Simulation summary

Si$_{32}$P$_{4}$O$_{74}$ model of phosphosilicate glass with one phosphorus atom per eight silicon atoms, reaction P-O + HF → P-F + H-O of one molecule with one P-O bond, prior to reaction, with the molecule alongside one representative 1.56 Å bond between the attacked P, bound to 4 O, and the leaving O, bridging 1 P and 1 Si at 143° | r2SCAN+rVV10 (remark: the glass is a bond-switching model) | Bader charge of the attacked P 3.79 e | Bader charge of the leaving O -1.60 e | Bader charge of the molecule's F -0.81 e | Bader charge of the transferred H 0.76 e
borophosphosilicate glass with three B and two P to 14 Si (modelled as Si28B6P4O75), reaction P-O + H2 → P-H + H-O of one molecule with one P-O bond, at one 1.58 Å bond picked for a low transition state, with the attacked P bonded to 4 O, and the leaving O to 1 P and 1 Si at an angle of 122° to the bond, with the molecule beside it, before it reacts | r2SCAN+rVV10 (remark: the glass is a bond-switching model) | Bader charge of the attacked P 3.74 e | Bader charge of the leaving O -1.59 e | Bader charge of the molecule's attacking H 0.00 e | Bader charge of the transferred H 0.00 e